DFT results

Q: What does r²SCAN ΔSCF give for an O atom (of a hydroxyl; neighbours Ga at 1.91 Å (which has 5 O), In at 2.27 Å (6 O), In at 2.57 Å (6 O); H at 0.982 Å; 0.98 Å from the defect) at interstitial H (charge +1; as a hydroxyl; nearest metals Ga at 2.4 Å, In at 2.5 Å, In at 2.7 Å, In at 2.9 Å and In at 3.0 Å) in am-InGaZnO4 (remark: a learned potential made the glass; without the cell's charged background, about 0.2 eV higher per unit of positive charge)?
A: The O 1s XPS binding energy shift vs. the mean over O atoms in the defect-free film is 1.69 eV.

Task: estimate the DD-r²SCAN result for Co_i in Si (elemental silicon) (lowest-energy configuration for each charge state) (remark: the spin is unsure).
Answer: defect relaxation volume for q = 0 5.7 Å³, rate of change of formation energy with (001) in-plane biaxial tensile strain at charge 0 -44 meV/% and ∂E_form/∂ε for [110] uniaxial loading with free lateral relaxation, tensile strain positive, charge 0 -21 meV/%

Q: What does optB88-vdW//rev-vdW-DF2 give for an adlayer of atomic H on Al/Co-terminated CoAl(110) (0.91 nm² cell) (remark: not checked against measurements)?
A: The mean formation energy per adsorbate at 17.6 per nm², against H2(g) is -0.42 eV, the mean formation energy per adsorbate at 19.7 per nm², against H2(g) is -0.34 eV, the mean formation energy per adsorbate at 21.9 per nm², against H2(g) is -0.25 eV and the mean formation energy per adsorbate at 23.0 per nm², against H2(g) is -0.21 eV.

Q: What does RPBE ΔSCF on r²SCAN+rVV10 geometries give for a C atom (bonded to 2 H, C and S) of intact adsorbed BuSH on bare Mo(110) (coverage 0.89 per nm²) (remark: its lab check passed, but had no case like this; at best metastable, as a reacted form is lower)?
A: The binding energy Eb of the carbon 1s level with respect to the Fermi energy after calibration to one experimental line is 285.08 eV.

Q: What does HSE06 on r²SCAN+rVV10 geometries give for yttrium and gadolinium co-doped monoclinic HfO2 (P21/c) on 3.12% and 3.12% of cation sites respectively, with 1.56% of O sites vacant for charge compensation (relaxed lattice parameters and positions (zero stress), one Hf30YGdO63 SQS, no configurational averaging) (remark: not checked against measurements)?
A: The ΔE vs. Pca2_1 is -56.0 meV per formula unit.

Task: estimate the optB88-vdW//rev-vdW-DF2 result for the reaction AlH3(N(CH3)3)* → AlH3* + N(CH3)3* on Al/Ni-terminated NiAl(110) precovered with 1.2 acac per nm² (1.64 nm² cell, acac: acetylacetonate) (remark: the same calculation in rev-vdW-DF2 missed its lab check on clean surfaces' barriers; only an estimate, as no saddle converged; the clean surface's cell may differ in width; the clean surface's value is doubtful).
Answer: ΔEa,app (covered − clean), with gas-phase reference states -0.12 eV

Task: estimate the r²SCAN on HSE06 geometries result for N_Si in β-trisilicon tetranitride in P63/m (charge -2, spin 1/2, about C1 symmetry, nucleus: N with 1 N at 1.42 Å and 2 Si at 1.75 to 1.78 Å, 1.42 Å from the atom with the most spin).
Answer: CQ(¹⁴N) 4.20 MHz and spin-up minus spin-down electron count in the atom's Voronoi cell 0.140 electrons

Q: What does ωB97M-V//ωB97X-D3(BJ) give for gaseous LaH(OMe)2 (name: hydridodimethoxolanthanum) (remark: not checked against measurements)?
A: The vertical ionization energy is 8.34 eV, the adiabatic ionization potential with rearrangement of the cation is 6.98 eV, the vertical electron affinity is 0.34 eV, the EA_adiab is 0.41 eV and the vertical detachment energy of the anion is 0.52 eV.

Q: What does CCSD(T)//ωB97X-D3(BJ) give for the dissociation of gaseous AgI into Ag and I atoms (remark: not checked against measurements; includes a large, rough spin-orbit shift)?
A: The BDE(0 K) is 2.35 eV.

Q: What does r²SCAN with semicore states give for an O atom (bonded to 4 Ga at 1.97 to 2.15 Å) in Ga-Zn-O in the amorphous phase (Ga:Zn at. ratio 5:1) (quenched sample no. 1, free of defects) (remark: such values missed their lab check; a learned potential made the glass)?
A: The NQCC C_Q for ¹⁷O is -1.03 MHz.

Task: estimate the r²SCAN-D4//ωB97X-D3(BJ) result for gaseous Ca(O2CH) (name: (formato)calcium) (remark: not checked against measurements).
Answer: vertical ionization energy 5.51 eV, adiabatic ionization energy 5.39 eV, vertical electron affinity 0.63 eV, EA_adiab 0.67 eV and vertical detachment energy of the anion 0.74 eV

Q: What does RPBE//rev-vdW-DF2 give for the elementary step Al(N(CH3)2)Br* → AlBr* + N(CH3)2* over γ-TiAl(110) with Al termination?
A: The activation energy from the adsorbed reactant is 0.85 eV.

Task: estimate the r²SCAN+rVV10 result for tricarbonyl(trimethylenemethane)ruthenium adsorbed on a full inhibitor layer of butanal (bound by butanal → C4H7O* + ½ H2; 5.6 per nm²) on TiN(100) (clean surface) (1.78 nm² of surface per supercell) (remark: its electronic state is in doubt).
Answer: d_min(O_molecule–H_inhibitor) 2.54 Å, z(Ru, precursor) − z(top heavy atom, undisturbed layer) 1.3 Å and net Bader charge on the adsorbed molecule -0.02 e

Q: What does r²SCAN on r²SCAN+rVV10 geometries give for a surface W atom (bonded to 10 W, and to Cl and Mo of the adsorbate; 0.1 Å above the adsorbate-free surface's top heavy atom; one of 2 alike) beside reacted MoOCl4 (split into Cl2Mo (on W), O (on W) and 2 × Cl (on W)) on adsorbate-free W(110) (surface coverage 0.88 nm⁻²) (remark: other products may be lower)?
A: The ground-state q_Bader(W) is 0.24 e and the Q_Bader of W (final state, incl. core-hole charge) is -0.34 e.

Q: What does PBEsol give for α-PbO2-type TiO2 with 1 Ta for Ti and 1 N for O in 16 formula units (lowest arrangement found, stress-free) (remark: the same calculation in r2SCAN+rVV10 missed its lab check; these methods wrongly put other TiO2 phases below rutile; the α-PbO2-type cell's phonons weren't tested)?
A: The total energy referenced to the rutile polymorph is -22.0 meV per formula unit.

Task: estimate the PBE0-D3(BJ)//ωB97X-D3(BJ) result for the process WOBr4(g) + e⁻ → WOBr3(g) + Br⁺(g) + 2e⁻ (remark: not checked against measurements).
Answer: Eth (thermochemical, 0 K) 13.93 eV

Q: What does r2SCAN give for the hcp Ru(0001) / 4 atomic planes of fcc Rh(111) / hcp Ru(0001) junction (bottom-up layer order, up to 0.4% applied strain, close-packed rows parallel) (remark: an idealized interface)?
A: The plane-to-plane distance from the lowest rhodium layer to the ruthenium layer directly beneath it is 2.16 Å and the smallest nearest-neighbour Ru–Rh separation between the lower ruthenium crystal and the rhodium is 2.66 Å.

Task: estimate the r²SCAN+rVV10 result for TiF4 adsorbed on the clean α-Al2O3(0001) surface (associative (non-dissociative) adsorption at 0.73 nm⁻²) (remark: not checked against measurements; partly dissociated, with a bond stretched by over 18%).
Answer: ΔE_ads (negative means binding) -4.55 eV

Q: What does r²SCAN+rVV10//rev-vdW-DF2 give for the reaction MoO2Br2(g) + 5 SiH2I2(g) → MoSi2(s) + SiBr2(g) + 2 SiO(g) + 5 H2(g) + 5 I2(g) (remark: this method missed its lab check, putting depositions too far uphill)?
A: The ΔE_rxn (electronic) is 9.69 eV, the thermodynamic driving force as ΔG of reaction at 200 °C, each gas at 1 bar is 5.55 eV, the thermodynamic driving force as ΔG of reaction at 300 °C, each gas at 1 bar is 4.76 eV and the thermodynamic driving force as ΔG of reaction at 400 °C, each gas at 1 bar is 3.97 eV.

Task: estimate the LAK with a full core hole on r²SCAN geometries result for an O atom (neighbours Ga at 1.83 Å (which has 4 O), Zn at 2.16 Å (5 O), Zn at 2.18 Å (5 O), In at 2.19 Å (5 O); 3.35 Å from the defect) at an O vacancy (charge +2; the missing O was bonded to 2 In and 2 Zn; nearest metals Zn at 1.7 Å, In at 2.6 Å, Ga at 3.0 Å, Zn at 3.1 Å and Zn at 3.2 Å) in amorphous 1:1:2 indium-gallium-zinc oxide (1 eV broadening, energies calibrated against the measured ZnO peak) (remark: such values missed their lab check; a learned potential made the glass; includes a lasting rearrangement of the glass).
Answer: leading-edge position of the O K-edge XAS at σ_abs = 0.25 Mb 531.70 eV, O K-edge XAS intensity-weighted average energy (IWAE, 528–548 eV) 538.26 eV, E_peak (O K-edge XAS, peak 1 of 3) 534.7 eV, E_peak (O K-edge XAS, 2nd of 3 peaks) 542.7 eV and E_peak (O K-edge absorption, peak 3 of 3) 544.9 eV

Q: What does r²SCAN+rVV10 give for the reaction Si-O + HF → Si-F + H-O of one molecule with one Si-O bond in densified non-crystalline SiO2 (site selected for a low-lying product state, Si–O distance 1.64 Å, first shell of 4 O for the attacked Si and 2 Si for the leaving O, Si–O–Si = 123°) (remark: this method missed its lab check on reaction energies; the glass is a bond-switching model)?
A: The reaction free energy (25 °C, 1 bar of each gas) is -0.71 eV, the reaction free energy (400 °C, 1 bar of each gas) is -0.15 eV and the reaction free energy (900 °C, 1 bar of each gas) is 0.57 eV.

Task: estimate the r2SCAN result for manganese on the copper sublattice at the γus configuration for (111) slip by 1/6[11-2] in Cu (copper) in Fm-3m.
Answer: Q_Bader(Mn), site nearest the fault plane 0.70 e, nearest-neighbor distance of Mn on the site nearest the fault plane 2.508 Å, manganese Bader net charge away from the fault (bulk-like site) 0.70 e, shortest interatomic distance to Mn at a site far from the fault 2.555 Å and ΔV_rel at a site remote from the fault plane 3.5 Å³

Task: estimate the LC-ωPBE-D3(BJ)/SMD//B3LYP-D4 result for the aqueous WO2(OH)-OWO2OH + NH3 reaction (W–O cleavage, WO3 cluster model) (with 3 extra explicit water molecules and 1 M etchant, route where the new group first attaches to the metal) (remark: this method missed its lab check; includes the metal's uptake of water; the metal may hold too few waters; forms with a further bridge, which can be much lower, were left out).
Answer: ΔGRC relative to isolated reactants (T = 25 °C) -54.9 kJ/mol, Gibbs free energy difference ΔG at 25 °C of transition state 1 (W-N formation accompanied by H transfer) with respect to the sum of the isolated reactants 19.4 kJ/mol, G_rel of the intermediate after coordination of a new non-water ligand to the metal and before bond cleavage (25 °C, reference: separated reactants) -52.8 kJ/mol, Gibbs energy at 25 °C of the second transition state, where the tungsten–oxygen bond breaks, referenced to infinitely separated reactants 2.2 kJ/mol and ΔG of the product complex vs. separated reactants (25 °C) -33.4 kJ/mol

Task: estimate the r²SCAN+rVV10 result for pseudomorphic Co on clean W-terminated WC(0001) (2-monolayer film).
Answer: work function Φ 3.99 eV, closest film–substrate contact to W, first film layer 2.64 Å, q_Bader per atom (first layer) -0.18 e, top-layer spin magnetic moment per atom (Hirshfeld, absolute value) 2.04 μ_B and Ed − EF of the surface layer -1.80 eV

Task: estimate the r²SCAN molecular dynamics result for one impact of a neutral 6.8 eV Xe atom on bare Pt(111) (incident at 30° from the normal, on a line that passes 0.92 Å from Pt at the top and 1.86 Å from Pt at the top, slab at 0 K) (remark: not checked against measurements; one trajectory, not a mean).
Answer: number of substrate bonds left broken 0.00

Q: What does PBEsol ΔSCF on r²SCAN+rVV10 geometries give for a C atom (bonded to H and 2 C, and to 2 Ir of the surface) of intact adsorbed (1,3-cyclohexadiene)(methylcyclopentadienyl)iridium on adsorbate-free Ir(111) (surface coverage 0.98 nm⁻²) (remark: not checked against measurements; partly dissociated, with a bond stretched by over 18%)?
A: The core-level C 1s binding-energy shift (relative to C bonded to H, 2 C and Ir in gaseous Ir(MeCp)(chd), 1.42, 1.43 and 2.27 Å from its heavy neighbours, after adding the adsorbate-free surface's work function) is 0.40 eV.

Task: estimate the r2SCAN result for an excess Na atom in non-crystalline Y2O3 (Fermi energy at midgap) (remark: not checked against measurements; a learned potential made the glass).
Answer: charge state with the lowest formation energy 1 e

Q: What does HSE06 give for hydrogen interstitial (H_i) in a-In-Ga-Zn-O with In:Ga:Zn = 2:2:1 (model 5 (168 atoms/cell)) (remark: a learned potential made the glass; not checked against measurements; the RPA puts such levels lower in energy)?
A: The energy below the CB edge at which the formation energies of the most stable +1 site and the most stable -1 site cross (hydride only for charge -1) is -0.87 eV.

Q: What does r²SCAN+rVV10 give for a shorted PbTiO3 FeCAP (P4mm phase, (001) orientation) with SrO-terminated SrRuO3(001) on both sides (17 cation planes thick, ending in TiO2, cubic perovskite SrRuO3 strained to fit the film, abrupt single-domain model, with Al in place of all the outermost cations at its top interface, polarized toward the top interface, at the interface that the polarization points away from) (remark: not checked against measurements)?
A: The interfacial separation (outermost film cations to first electrode plane) is 2.13 Å, the first-layer buckling of the electrode is 0.34 Å, the areal Bader charge density of the nearer half of the electrode is 3.41 e/nm², the average Bader charge of the film's outermost O atoms is -1.29 e and the greatest out-of-plane protrusion of the film's O atoms past its interfacial cation layer is 0.31 Å.

Q: What does HSE06 ΔSCF on r²SCAN+rVV10 geometries give for an F atom (bonded to Zr of the surface) of reacted WF6 (split into F5W (on O and Zr) and F (on Zr)) on bare monoclinic ZrO2(-111) (coverage 0.75 per nm²) (remark: its lab check passed, but had no case like this; other products may be lower)?
A: The binding energy Eb of the fluorine 1s level with respect to the vacuum level of the surface without adsorbates (calibrated to one measured line) is 688.42 eV.

Task: estimate the scalar-relativistic CCSD(T) result for the Si–Ti pair (neutral atoms, isolated) (CM-frame energies, classical scattering off the repulsive wall of the lowest electronic state found) (remark: not checked against measurements; a point of its curve is missing; less sure, as one determinant describes the pair poorly).
Answer: elastic momentum-transfer cross section Qm at 100 eV 3.18 Å², elastic momentum-transfer cross section Qm at 300 eV 1.84 Å², elastic momentum-transfer cross section Qm at 1000 eV 0.808 Å² and elastic momentum-transfer cross section Qm at 3000 eV 0.359 Å²

Task: estimate the r²SCAN+rVV10 result for a single Ir adatom on bare tetragonal W2N(001), of the β-Mo2N type (remark: this method missed its lab check on metal adatoms; the adatom is metastable, as it's lower once it enters or rearranges the surface; the slab's magnetism may be an artefact; the surface is metastable, as it has a lower form).
Answer: Eb of the adatom relative to the free atom (negative = bound) -7.005 eV